defect chalcopyrite cadmium selenogallate, +0.75% (110) biaxial strain | PBE | reciprocal of the direction-averaged inverse hole effective mass: 0.331 m_e | strain energy: 0.477 meV per atom | average of the two in-plane principal stresses (tension taken as positive): 0.495 GPa
Pb2HfZrO6 (P4mm), -1% biaxial strain in the (100) plane | PET-OMat-S (machine-learned potential) | strain energy: 2.290 meV per atom | average of the two in-plane principal stresses (tension taken as positive): -2.580 GPa
TiCrN (P3m1, no. 156), constrained to the TiWN lattice | PBEsol (remark: doubtful) | in-plane ρλ product: 13.59 10⁻¹⁶ Ω m² | ρ$_{0λ}$ along c: 16.51 10⁻¹⁶ Ω m²
FeWO$_3$F$_2$ (Cmcm, no. 63) | r2SCAN | calculated band gap on the k-point mesh, which may exceed the true gap (0 if below 0.1 eV): 0.46 eV
ReO3-type tungstic oxide, under uniaxial strain of -1% in the [110] direction | PBE | lowest Γ-point phonon frequency excluding acoustic modes (imaginary reported as negative): -295.5 cm^-1
V7MnO12 (R-3) | r2SCAN | largest atomic spin magnetic moment: 4.610 μ_B
In$_2$Al$_2$SbAs$_2$P (Pmm2, no. 25) | PET-OMat-S (machine-learned potential) | formation energy: -0.28 eV per atom
Cd$_6$S$_5$Te (P3m1, no. 156) | PBEsol | V/N: 26.2 A^3/atom
ordered Na$_{1.5}$Li$_{1.5}$Sb (P3m1, no. 156) | PET-MAD-S 1.6 (machine-learned potential) (remark: without LO-TO splitting) | highest Γ-point phonon frequency: 314 cm^-1
ScGaGeO (R-3m) | PBEsol | average DOS within approximately ±0.2 eV of the Fermi level: 0.140 states/eV per atom
Sb$_2$SSeI$_2$ (P2$_1$/m, no. 11), under uniaxial strain of -0.8% in the [001] direction | PBE+D3(BJ) | conduction-band effective mass: 0.35 m_e
PbSi$_3$Ge$_4$ (P3m1, no. 156) | PET-OMat-S (machine-learned potential) (remark: without LO-TO splitting) | highest Γ-point phonon frequency: 447 cm^-1